Calculated properties

Task: estimate the vdW-DF result for a neutral Al vacancy (7-fold site) in LaY2Cu2Al7 (C2/m) (36-atom cell).
Answer: density of states within about 0.4 eV of the Fermi level 0.458 states/eV per atom

Task: estimate the r2SCAN+SOC result for a neutral Se self-interstitial in Mo₂TaS₃Se₃ (Cm, monoclinic) (27-atom supercell).
Answer: density of states within about 0.4 eV of the Fermi level 0.212 states/eV per atom

Task: estimate the r²SCAN result for Sb substituting for Pb in Sc5Pb3 (P63/mcm) (1 in 12).
Answer: density of states within about 0.4 eV of the Fermi level 0.703 states/eV per atom

Q: What does LAK give for a N dopant on a C site in InNb₄C₂Se (P-6m2, hexagonal) (12.5% N substitution)?
A: The density of states within about 0.4 eV of the Fermi level is 0.432 states/eV per atom.

Q: What does vdW-DF2 give for a Cr dopant on a vanadium site (6-fold site) in Ta₄V₉ intermetallic (R-3m, rhombohedral) (1 of 36 replaced)?
A: The density of states within about 0.4 eV of the Fermi level is 1.256 states/eV per atom.

Q: What does r²SCAN give for a neutral Sc vacancy in scandium manganese aluminum silicide Sc₃MnAl₃Si₂ (P31m, trigonal) (27-atom supercell) (remark: not the ground state)?
A: The density of states within about 0.4 eV of the Fermi level is 0.411 states/eV per atom, the spin polarisation near the Fermi level is -36.27 % and the largest spin moment on one atom is 3.221 μB.

Q: What does optPBE-vdW give for neutral H at an interstitial site in Ti₃NTe (Cmcm, orthorhombic) (30-atom supercell)?
A: The density of states within about 0.4 eV of the Fermi level is 0.701 states/eV per atom.

Q: What does HSE12s give for a neutral Sr vacancy in strontium zinc antimonide SrZn₃Sb₃ (R-3, rhombohedral) (28-atom supercell)?
A: The density of states within about 0.4 eV of the Fermi level is 0.414 states/eV per atom.

Task: estimate the GGA-PBEsol result for a neutral N vacancy (next to 3 Ta and 3 W) in W₂TaCN₂ (P3m1, trigonal) (24-atom supercell).
Answer: density of states within about 0.4 eV of the Fermi level 0.305 states/eV per atom

Task: estimate the GGA-PBEsol result for Ga substituting for Au (site 3 of 4) in PdAu9Ag2 (P4/mmm) (1 in 36).
Answer: density of states within about 0.4 eV of the Fermi level 0.292 states/eV per atom

Q: What does HSE give for a neutral Sb vacancy in AuSn3Sb2 (I4/mmm) (30-atom cell)?
A: The density of states within about 0.4 eV of the Fermi level is 0.395 states/eV per atom.

Task: estimate the r2SCAN+SOC result for BaPd2Cu3 (P6/mmm).
Answer: density of states within about 0.4 eV of the Fermi level 0.285 states/eV per atom